At the GGA-PBEsol level, the point defect In<sub>Pd</sub><sup>×</sup> in PdIn<sub>2</sub> in I4/mcm, tetragonal (supercell of 24 atoms) shows an average DOS within approximately ±0.4 eV of the Fermi level of 0.406 states/eV per atom.
At the HSE12s level, Sc4AgCu2Ga in R-3m shows an average DOS within approximately ±0.4 eV of the Fermi level of 0.573 states/eV per atom.
At the r²SCAN level, Cl substituting for S in 2H-NbS2 in P63/mmc (1 in 16) (remark: doubtful: the cells may differ in a second way, such as a distortion that only some of them made, so their differences needn't come from the stated change) shows an average DOS within approximately ±0.4 eV of the Fermi level of 0.556 states/eV per atom.
At the r²SCAN level, the point defect N<sub>i</sub><sup>×</sup> in MgCo in Fd-3m, cubic (supercell of 24 atoms) shows an average DOS within approximately ±0.4 eV of the Fermi level of 0.580 states/eV per atom, a spin polarization P close to the Fermi level of -42.46 % and a largest local magnetic moment (spin contribution) of 1.907 μB.
According to r²SCAN, the point defect Mn<sub>Rh</sub> in RhPd<sub>7</sub> in Fm-3m, cubic (substituted fraction x = 1/4) has an average DOS within approximately ±0.4 eV of the Fermi level of 1.185 states/eV per atom, a spin polarization P close to the Fermi level of -34.43 %, a total spin moment per cell of 10.17 μB and a largest local magnetic moment (spin contribution) of 4.134 μB.
According to MS-B86bl, a neutral S vacancy (site 1 of 6) in HfTaSnS6 in P3m1 (36-atom cell) has an average DOS within approximately ±0.4 eV of the Fermi level of 0.341 states/eV per atom.
According to GGA-PBEsol, LaPd8In2 in P-1 (remark: doubtful: it relaxed to a cell whose proportions differ from the given one's by over 8%) has an average DOS within approximately ±0.4 eV of the Fermi level of 0.432 states/eV per atom, a Hill-averaged shear modulus G<sub>H</sub> of 38.82 GPa, a VRH Young's modulus of 106.8 GPa, a polycrystalline Poisson's ratio ν (Hill average) of 0.375, a polycrystalline longitudinal sound velocity of 4.195 km s⁻¹ and an isotropic aggregate V<sub>S</sub> of 1.877 km s⁻¹.
According to r2SCAN+rVV10+SOC, La substituting for Ti in TiCr2 in Fd-3m (1 in 8) has an average DOS within approximately ±0.4 eV of the Fermi level of 0.736 states/eV per atom.
According to HSE, La2Cr2CSi2 in I4/mmm has an average DOS within approximately ±0.4 eV of the Fermi level of 0.391 states/eV per atom.
According to GGA-PBEsol, the point defect Y<sub>i</sub><sup>×</sup> in LaYPS in R3m, rhombohedral (supercell of 52 atoms) has an average DOS within approximately ±0.4 eV of the Fermi level of 0.386 states/eV per atom.
At the HSE level, the point defect v<sub>Ga</sub><sup>×</sup> in V<sub>2</sub>CoGa in P4/mmm, tetragonal (supercell of 32 atoms) shows an average DOS within approximately ±0.4 eV of the Fermi level of 0.675 states/eV per atom.
According to GAM, Ag<sub>6</sub>ZnGa in P4/mmm, tetragonal has an average DOS within approximately ±0.4 eV of the Fermi level of 0.277 states/eV per atom.
At the r²SCAN level, Ru substituting for Ta in LiBa3Ta2O9 in P-3m1 (1 in 6) shows an average DOS within approximately ±0.4 eV of the Fermi level of 0.393 states/eV per atom.
At the r²SCAN level, Ta4WC2N3 in P3m1 shows an average DOS within approximately ±0.4 eV of the Fermi level of 0.275 states/eV per atom.
According to GGA-PBEsol, a neutral N-on-C antisite (next to 3 Ti and 3 W) in Ti4WC4N in R-3m (40-atom cell) has an average DOS within approximately ±0.4 eV of the Fermi level of 0.284 states/eV per atom.
According to HSE, the point defect Nb<sub>Hf</sub><sup>×</sup> in HfNb<sub>2</sub>VC<sub>4</sub> in I4/mmm, tetragonal (supercell of 32 atoms) has an average DOS within approximately ±0.4 eV of the Fermi level of 0.332 states/eV per atom.